{"formula": "hexagonal AlSb", "sg": "P6_3/mmc", "experiment": "AlSb (zincblende, F-43m): bulk modulus 58.2 GPa", "xc": "GGA-PBEsol", "bulk elastic modulus [GPa]": 67}
{"formula": "hexagonal HgAs2", "sg": "P6_3/mmc", "xc": "GGA-PBEsol", "volumetric mass density [g cm⁻³]": 8.377, "mean distance to the closest neighbouring atom [angstrom]": 2.724, "a [angstrom]": 3.648, "lattice constant c [angstrom]": 12.06, "mean As–neighbor distance (3 nearest neighbors) [angstrom]": 2.518}
{"formula": "tetragonal LaAg2In2", "sg": "I4/mmm", "xc": "GGA-PBEsol", "formation energy per atom [eV per atom]": -0.31}
{"formula": "Y2SiGe", "sg": "Amm2", "case": "1 + 1 superlattice", "xc": "r²SCAN", "theoretical electronic band gap [eV]": 0.00}
{"formula": "rhombohedral Cs2BiSbS4", "sg": "R3m", "case": "1 + 1 superlattice", "xc": "r²SCAN", "CBM effective mass [m₀]": 0.27}
{"formula": "orthorhombic LaYMnRh2", "sg": "Pmmm", "case": "1 + 1 superlattice", "xc": "r²SCAN", "volumetric mass density [g cm⁻³]": 7.594, "mean distance to the closest neighbouring atom [angstrom]": 2.759, "a [angstrom]": 4.199, "lattice parameter b [angstrom]": 5.963, "lattice constant c [angstrom]": 8.534, "mean Y–neighbor distance (15 nearest neighbors) [angstrom]": 3.333}
{"formula": "hexagonal Ti2ON", "sg": "P-62m", "case": "1 + 1 superlattice", "xc": "GGA-PBEsol", "mean atomic volume [Å^3/atom]": 10.2}
{"formula": "orthorhombic Ta4CoNi", "sg": "Cmmm", "case": "2 + 2 superlattice", "xc": "GGA-PBEsol", "electronic density of states near the Fermi level (within about 0.4 eV) [states/eV per atom]": 0.914}
{"formula": "rhombohedral NbS2H", "sg": "R3m", "xc": "HSE06+D3(BJ)", "formation energy per atom [eV per atom]": -1.07}
{"formula": "tetragonal CsRbCd2Sb2", "sg": "P4mm", "xc": "r²SCAN", "volumetric mass density [g cm⁻³]": 5.270, "mean distance to the closest neighbouring atom [angstrom]": 3.239, "a [angstrom]": 4.942, "lattice constant c [angstrom]": 8.860, "mean Cd–neighbor distance (4 nearest neighbors) [angstrom]": 2.988}
{"formula": "monoclinic Li2LaBiSe4", "sg": "P2/m", "xc": "r²SCAN", "mean atomic volume [Å^3/atom]": 25.1}
{"formula": "orthorhombic V4Mo2MnFe", "sg": "Pmm2", "xc": "r²SCAN", "remark": "doubtful: the cells may be in different spin or electronic states, so their differences needn't come from the stated change", "mean atomic volume [Å^3/atom]": 13.0}